formula; space group; case; theory; remark; result
(110)-oriented tetragonal V2Ti2ZrN5 surface; I4/mmm; 6.4 Å film; DFT-HSE06; doubtful; spin polarisation of the electronic states near the Fermi level -58.88 %
orthorhombic NbVO4; Pbcn; -; DFT-r2SCAN; -; "a 4.573 Å; unit cell dimension b 11.63 Å; c lattice constant 4.833 Å; mass per unit volume 5.369 g/cc; mean nearest-neighbor separation 1.960 Å; smallest interatomic separation 1.928 Å"
(010)-oriented orthorhombic Pt3PdGe2 surface; Pmc21; 15.2 Å film; DFT-HSE06; doubtful: it includes the strain energy of another functional's geometry; surface energy γ 1.3 J/m²
CdZn4S2Te3; R3m; (11-20) surface, 6.2 Å film; DFT-HSE06; -; ionization energy 6.0 eV
tetragonal Ir3Hf2Mg; P4/mmm; -; DFT (LDA); doubtful; density of states N(E) averaged over approximately EF ± 0.2 eV 0.454 states/eV per atom
Ga3BN2P2; P3m1; -; HSE12s; -; density of states N(E) averaged over approximately EF ± 0.4 eV 0.032 states/eV per atom
(110)-oriented cubic AgAuTiMg surface; F-43m; 9.1 Å film; DFT-PBEsol; -; density of states N(E) averaged over approximately EF ± 0.2 eV 0.829 states/eV per atom
(001)-oriented monoclinic Mo2V surface; P21/m; 14.9 Å film; HISS; -; calculated band gap 0.0 eV
triclinic ordered ZnAs1.75P0.25; P1; -; DFT-PBEsol; -; formation enthalpy -0.1 eV per atom
(110)-oriented tetragonal Fe4MnHf5 surface; P4/mmm; 8.8 Å film; DFT-PBEsol; -; E_vac − EF 4.4 eV
monoclinic SnTi3O8; P2; point defect N_{O} (site 2 of 4), 1 in 32; DFT-PBEsol; -; "total spin moment per cell 1 Bohr magnetons; largest atomic spin magnetic moment 0.576 Bohr magnetons"
(010)-oriented orthorhombic Ni3Pd2Co2 surface; Imm2; 8.8 Å film; DFT-PBEsol; -; surface energy γ 2.5 J/m²